We ran MGGAC on TiNb2Si6 [C222] and found that its density of states N(E) averaged over approximately EF ± 0.2 eV is 0.238 states/eV per atom.

When the (11-20) surface of PtAuAg2 [P-6m2] (8.4 Å film) is calculated with DFT-LDA, the density of states N(E) averaged over approximately EF ± 0.2 eV is 0.550 states/eV per atom.

We ran HSE06 hybrid DFT on the (110) surface of ZrTiAg [P4/nmm] (9.8 Å film) and found that its density of states N(E) averaged over approximately EF ± 0.2 eV is 0.792 states/eV per atom.

When a (010) thin film of V3W3Cr2 (t_film ≈ 8 Å, surface ∥ parent {110}_tet) is calculated with HSE12s, the density of states N(E) averaged over approximately EF ± 0.2 eV is 0.592 states/eV per atom.